Calculated properties

| formula | system | functional | remark | thermochemical reaction threshold ΔE(0 K) [eV] |
|---|---|---|---|---|
| gas-phase ion-pair formation e⁻ + ZnMe(iPr) → Zn(iPr)⁺ + CH3⁻ + e⁻ | - | PBE0-D3(BJ)//ωB97X-D3(BJ) | not checked against measurements | 9.71 |
| gas-phase reaction e + BCl₂(OH₂) → BCl(OH₂) + Cl⁺ + 2e | - | r2SCAN-D4//ωB97X-D3(BJ) | not checked against measurements; a ligand is only loosely held, with no true bond | 17.17 |
| gas-phase dissociative ionization e⁻ + GeMe3(OCH2CF3) → GeMe2(OCH2CF3) + CH3⁺ + 2 e⁻ | - | B2GP-PLYP-D3(BJ)//ωB97X-D3(BJ) | not checked against measurements | 13.17 |
| H atom elimination from BHCl₂ upon gas-phase electron capture to leave the BCl₂⁻ anion | - | ωB97M-V//ωB97X-D3(BJ) | not checked against measurements | 3.08 |
| the gas-phase dissociative ionization e⁻ + MoMeCl → MoCl + CH3⁺ + 2 e⁻ | - | CCSD(T)//ωB97X-D3(BJ) | not checked against measurements | 12.12 |
| the gas-phase dissociative electron attachment e⁻ + GeMe3(OSiH3) → GeMe2(OSiH3) + CH3⁻ | - | B2GP-PLYP-D3(BJ)//ωB97X-D3(BJ) | not checked against measurements | 3.45 |
| the gas-phase dissociative ionization e⁻ + IrCp(C2H4)2 → Ir(C2H4)2 + Cp⁺ + 2 e⁻ | - | PBE0-D3(BJ)//ωB97X-D3(BJ) | not checked against measurements | 11.99 |
| dissociative ionization of gaseous C₂H₃ by electron impact to give CH₂ + CH⁺ + 2 e⁻ | parent molecule: vinyl radical | r2SCAN-D4//ωB97X-D3(BJ) | not checked against measurements | 18.06 |
| gas-phase ion-pair formation e⁻ + AlHPh → AlH⁺ + Ph⁻ + e⁻ | - | CCSD(T)//ωB97X-D3(BJ) | not checked against measurements | 9.58 |
| gas-phase dissociative ionization e⁻ + SiMe3(OPh) → SiMe3 + OPh⁺ + 2 e⁻ | - | ωB97M-V//ωB97X-D3(BJ) | not checked against measurements | 12.97 |
| gas-phase dissociative ionization e⁻ + GeCl3(NEt2) → GeCl2(NEt2)⁺ + Cl + 2 e⁻ | - | PBE0-D3(BJ)//ωB97X-D3(BJ) | not checked against measurements | 10.93 |
| gas-phase DEA reaction e⁻ + CaCl → Ca + Cl⁻ | - | r2SCAN-D4//ωB97X-D3(BJ) | not checked against measurements | 1.01 |
| gas-phase reaction e + MoF₂Cl → MoFCl + F⁺ + 2e | - | r2SCAN-D4//ωB97X-D3(BJ) | not checked against measurements | 22.91 |
| the gas-phase dissociative ionization e⁻ + AsH2Ph → AsH2 + Ph⁺ + 2 e⁻ | - | PBE0-D3(BJ)//ωB97X-D3(BJ) | not checked against measurements | 11.30 |
| the gas-phase dissociative ionization e⁻ + SiMe3(CH2tBu) → SiMe3⁺ + CH2tBu + 2 e⁻ | - | r2SCAN-D4//ωB97X-D3(BJ) | not checked against measurements | 9.70 |
| gas-phase dissociative ionization e⁻ + ZnMeBr → ZnBr⁺ + CH3 + 2 e⁻ | - | PBE0-D3(BJ)//ωB97X-D3(BJ) | not checked against measurements | 11.76 |
| reaction SnClI₃(g) + e⁻ → SnI₃⁺(g) + Cl⁻(g) + e⁻ | - | CCSD(T)//ωB97X-D3(BJ) | not checked against measurements | 7.52 |
| reaction GaCl₃(AsH₃)(g) + e⁻ → GaCl₂(AsH₃)⁺(g) + Cl⁻(g) + e⁻ | - | B2GP-PLYP-D3(BJ)//ωB97X-D3(BJ) | not checked against measurements | 7.52 |
| gas-phase dissociative ionization e⁻ + MeNH2 → NHMe⁺ (rearranged) + H + 2 e⁻ | parent molecule: methylamine | B2GP-PLYP-D3(BJ)//ωB97X-D3(BJ) | this method's mean absolute error is over its lab check's limit | 10.08 |
| gas-phase dissociative ionization e⁻ + SnCl4(py) → SnCl4⁺ + pyridine + 2 e⁻ | py: pyridine | ωB97M-V//ωB97X-D3(BJ) | not checked against measurements | 11.93 |
| reaction CHF₂Br(g) + e⁻ → CHFBr(g) + F⁻(g) | - | PBE0-D3(BJ)//ωB97X-D3(BJ) | not checked against measurements | 1.68 |
| the gas-phase dissociative electron attachment e⁻ + PtI2 → PtI⁻ + I | - | r2SCAN-D4//ωB97X-D3(BJ) | not checked against measurements | 0.80 |
| Cl atom elimination from CrOCl₂ upon gas-phase electron capture to leave the CrOCl⁻ anion | - | CCSD(T)//ωB97X-D3(BJ) | not checked against measurements; some of this molecule's thresholds have a large triples correction | 1.94 |
| the gas-phase dissociative ionization e⁻ + CO → C + O⁺ + 2 e⁻ | - | PBE0-D3(BJ)//ωB97X-D3(BJ) | not checked against measurements | 24.75 |